First-principles data

At the r2SCAN+D4 level, the (013) surface of VSCl (space group Pmmn) shows a surface energy of 0.26 J/m².
At the r2SCAN level, the (010) surface plane of lammerite (Cu3As2O8) shows a surface energy of 0.55 J/m².
At the r2SCAN+U+rVV10 level, normal spinel Al2MgO4(100) surface (remark: may be polar) shows a surface energy of 2.65 J/m². In the lab, Al2MgO4 (spinel, Fd-3m) shows a mean surface energy of 1.8 J/m² (surface enthalpy, derived indirectly, oxide melt solution calorimetry).
According to r2SCAN, huntite-type YGa3B4O12(10-11) surface (space group R32) has a surface energy of 0.91 J/m².
At the r2SCAN+rVV10 level, sulvanite-type TaCu3Te4(100) surface shows a surface energy of 0.55 J/m².
At the r2SCAN+rVV10 level, Ru2ZrY(211) surface (space group P4/mmm) shows a surface energy of 2.43 J/m².
At the r2SCAN level, SbAsSe3(101) surface (space group Pnma) shows a surface energy of 0.14 J/m².
According to r2SCAN, Al2CuAgO4(20-21) surface (space group P-6m2) (remark: may be polar) has a surface energy of 1.30 J/m².
According to r2SCAN+rVV10, Bi3PbIn4(114) surface (space group I4/mcm) has a surface energy of 0.49 J/m².
According to r2SCAN+rVV10, AgTmTe2(10-12) surface (space group P-3m1) has a surface energy of 0.55 J/m².
At the r2SCAN level, InCdSbTe(01-15) surface (space group R3m) (remark: may be polar) shows a surface energy of 0.49 J/m².
According to r2SCAN, MnTi3B4(112) surface (space group Pmmm) has a surface energy of 2.98 J/m².